First-principles data

ZnAgCl3 [Cmc2_1]; vdW-DF2; bulk modulus: 20 GPa
RuSr2BO6 [Fm-3m]; r2SCAN (remark: not the ground state); formation energy: -1.94 eV per atom
V2MoSi [Ama2]; r2SCAN (remark: doubtful); electron-phonon coupling constant λ: 0.339; electrons' mean free path at 300 K: 3.630 nm
Pr2CaS3 [P-3m1], lattice parameters set to CaLu2S3 values; r2SCAN; net magnetic moment: 0.82 μB per atom